Simulation summary

Crystal  System  Functional  Carbon-13 contact hyperfine coupling [MHz]  ¹³C anisotropic hyperfine parameter b (A∥ = a + 2b) [MHz]  Spin-up minus spin-down electron count in the atom's Voronoi cell [electrons]
cubic diamond (C)  B_C–Al_C center, charge -1, spin 1/2, about C3v symmetry, nucleus: C with 4 C at 1.51 to 1.56 Å, 4.23 Å from the atom with the most spin, mean of 3 alike  DD-PBE0 on HSE06 geometries  3.22  1.18  0.007
4H-SiC  P_C–Mg_Si center, 4H polytype, charge +2, spin 3/2, on the quasi-cubic site of C and the quasi-cubic site of Si, about C3v symmetry, nucleus: C with 4 Si at 1.85 to 1.89 Å, 2.97 Å from the atom with the most spin, mean of 6 alike  DD-PBE0 on HSE06 geometries  1.02  0.88  0.022